First-principles data

When TmB2C in R-3m is calculated with DFT (r2SCAN) (remark: 4f levels left out), the computed energy gap is 0.00 eV.
We ran DD-r2SCANH with spin-orbit coupling on CsRbGa2TaO5(AsO4) in Pm and found that its computed energy gap is 6.95 eV.
We ran hybrid DFT (HSE06) on orthorhombic SnSe in #58 and found that its computed energy gap is 0.69 eV. In the lab, SnSe (phase not stated) shows a band gap of 0.9 eV (indirect, bulk).
We ran DFT (r2SCAN) on tetragonal YNbCo2Sb2 in #115 and found that its computed energy gap is 0.86 eV.